When Rb2PdVS4 (#70) is calculated with HSE06 hybrid DFT, the maximum absolute local magnetic moment on Pd (atomic-sphere integration) is 0.42 μB.
We ran HSE06 hybrid DFT on K2UW3O12 (R-3m) and found that its maximum absolute local magnetic moment on U (atomic-sphere integration) is 1.10 μB and its maximum absolute local magnetic moment on W (atomic-sphere integration) is 0.13 μB.